Simulation summary

When Co<sub>2</sub>Pt<sub>3</sub>Ge<sub>3</sub> (Pbam) (non-spin-polarized) is calculated with r²SCAN, the atomic volume is 14 Å^3/atom.

We ran r²SCAN+rVV10 on Ba<sub>2</sub>PdH<sub>4</sub> (I4/mmm) and found that its atomic volume is 17 Å^3/atom.

When K<sub>3</sub>Mn<sub>2</sub>H<sub>2</sub>Cl<sub>5</sub> (Immm) is calculated with r²SCAN+rVV10 (remark: or more), the maximum eigenvalue of the hole effective-mass tensor is 50 m_e.

We ran r²SCAN+rVV10 on Mg<sub>3</sub>W<sub>4</sub>Se<sub>8</sub>Br<sub>6</sub> (P312) and found that its net spin moment is 0.0 μB per atom.

When substitutional Ca on the Y site (CaY) in Y<sub>3</sub>ZnPO<sub>3</sub>F<sub>2</sub> (R-3m) is calculated with the study of a defect (r²SCAN, against HSE06's band edges), the ΔE<sub>f</sub> of the defect at midgap under optimal growth conditions for its formation is -0.27 eV.

We ran r²SCAN on Zr<sub>2</sub>GaSi<sub>3</sub> (Amm2) and found that its enthalpy of formation is -0.6 eV atom⁻¹.

We ran HSE06 on Y<sub>2</sub>MgSe<sub>4</sub> (Fd-3m) and found that its calculated VBM–CBM gap is 2.2 eV.

When Lu<sub>2</sub>Y<sub>2</sub>C<sub>3</sub> (C2) is calculated with r²SCAN+rVV10, the net spin moment is 0.0 μB per atom.

When CuZn<sub>2</sub>Al<sub>3</sub>O<sub>8</sub> (R-3m) is calculated with r²SCAN, the enthalpy of formation is -2.4 eV atom⁻¹.

We ran r²SCAN on ZnTeO4 (P2/c) and found that its B<sub>0</sub> is 148 GPa.

When MgSiAs2 (Pna21) is calculated with r²SCAN, the net spin moment is 0.0 μB per atom.

When Sr<sub>5</sub>O<sub>4</sub>Te (Cmmm) is calculated with r²SCAN, the ρ<sub>calc</sub> is 4.66 g/cc and the E<sub>coh</sub> is 4.99 eV atom⁻¹.

We ran r²SCAN+U on Ca<sub>3</sub>VO<sub>4</sub> (I4/mmm) and found that its B<sub>0</sub> is 127 GPa.

We ran r²SCAN on NiAs-type barium oxide (P6<sub>3</sub>/mmc) and found that its ρ<sub>calc</sub> is 6.02 g/cc, its energy relative to the most stable decomposition products is 120 meV per atom and its E<sub>coh</sub> is 5.08 eV atom⁻¹. In the lab, BaO (Fm-3m) shows a cohesive energy of 984 kJ/mol (heats of formation). In the lab, BaO (halite, Fm-3m) shows a density of 6.09 g/cm³ (calculated from molar volume).

When tetragonal perovskite barium titanate is calculated with r²SCAN, the net spin moment is 0.0 μB per atom.

We ran r²SCAN+U on TiWO5 (P4/n) and found that its enthalpy of formation is -2.6 eV atom⁻¹.